formula, space group, system, theory, remark, result, lab value
TiWAl₆, P4/mmm, "V_Ti⁰, 32-atom cell", RPBE, -, density of states within about 0.4 eV of the Fermi level 0.397 states/eV per atom, -
(100) GaAl₂Sb₃ surface, Imm2, 8.7 Å film, PBEsol, -, surface energy 0.60 J/m², -
thallium indium disulfide-II, -, -, PBEsol, -, lattice constant a 3.838 Å; lattice constant c 21.92 Å; density 6.829 g/cm³; mean distance to the nearest neighbour 2.764 Å; shortest distance between two atoms 2.641 Å, "a = 3.83, c = 22.23 Å (α-NaFeO2 type, normal conditions, quenched high-pressure phase)"
LaYAuCuO4, P-6m2, "Ag substituting for Cu, 1 in 6", PBEsol, -, lattice constant a 3.686 Å; lattice constant c 23.25 Å; mean distance from the doped site to its 2 nearest neighbours 1.988 Å; change in volume per atom 0.593 %, -
AlIn₃B₂P₂As₄, C2, -, MACE-MPA-0+D3(BJ) (machine-learned potential), -, formation energy 0.04 eV per atom, -
cobalt(II) iodide (CoI₂), P-3m1, "free-standing 2D crystal, 4 layers", LDA (VWN), -, density of states within about 0.2 eV of the Fermi level 0.894 states/eV per atom; spin polarisation near the Fermi level 88.78 %; largest spin moment on one atom 0.867 μB, -
(110) NiAl₄ surface, I4/m, 13.0 Å film, PBE, -, work function 4.36 eV, -
beryllium oxide (BeO), P4₂/mnm, "Li_Be, 1 in 16", PBEsol, "doubtful: the moment doesn't fit the electron count, so bands are partly filled on this k-mesh", net spin moment of the cell 0.593 μB; largest spin moment on one atom 0.099 μB, -
hcp Al, P63/mmc, "(10-10) surface, 19.7 Å film", MS2, -, work function 4.02 eV, Al (Fm-3m): work function 4.1 eV (metal in Al-SiO2-Si contact)
(100) ZrTi₄N₅ surface, C2/m, 17.5 Å film, BLYP, doubtful: it includes the strain energy of another functional's geometry, surface energy 2.23 J/m², -
gold(III) oxide (Au₂O₃), Fdd2, "(010) surface plane, 6.4 Å film", r2SCAN, -, ionization energy 6.70 eV, -
Ni7Pt, Fm-3m, -, PBE, -, density of states within about 0.4 eV of the Fermi level 1.526 states/eV per atom; spin polarisation near the Fermi level -63.17 %; largest spin moment on one atom 0.759 μB, -
Hg2ZnTe3, -, "(010) film, about 13 Å thick ({110} on the underlying cubic axes)", LDA, -, electron affinity 4.46 eV, -
ZnCdO₂, P4/mmm, -, PBE, -, volume 12.1 Å³ per atom, -
ferrous chloride (FeCl₂), R-3m, "free-standing 2D crystal, 3 layers", LDA (VWN), -, magnetic moment 1.33 μB per atom, -
(110) CsRbSnBr₆ surface, F-43m, 11.8 Å film, MACE-MPA-0 (machine-learned potential), -, surface energy 0.06 J/m², -
TaNb₂Al₉, Immm, -, WC, -, density of states within about 0.4 eV of the Fermi level 0.179 states/eV per atom, -
(10-10) HfZr₂N₃ surface, P-3m1, 11.1 Å film, PBEsol, -, mean distance to the nearest neighbour 2.164 Å; distance between the film's outermost nuclei 9.800 Å; shortest distance between two atoms 2.018 Å, -
vacancy-ordered double perovskite Cs2PbCl6, Fm-3m, "(110) surface, 15.3 Å film", MACE-MPA-0+D3(BJ) (machine-learned potential), -, surface energy 0.17 J/m², -
CuSnO2, -, sheet, PBE+D3(BJ), doubtful, electron affinity 3.79 eV, -
SnHfPtSe₆, -, free-standing 2D crystal, PBEsol, doubtful: the cell and its end members may not have kept one structure, energy of mixing from SnPt2Se6 and SnHf2Se6 as such sheets 17.13 meV/atom, -
(010) ScIn₂Cu₃O₆ surface, C2/m, 4.9 Å film, PW91, -, ionization energy 4.64 eV, -
WC-type NbN, P-6m2, "neutral N vacancy, 36-atom cell", LDA, -, mean outward shift of the defect site's first shell of neighbours 0.010 Å; largest shift of a host atom 0.016 Å, -
MnFeNi, I4mm, -, SevenNet-l3i5 (machine-learned potential), without LO-TO splitting, highest zone-center phonon 354 cm⁻¹, -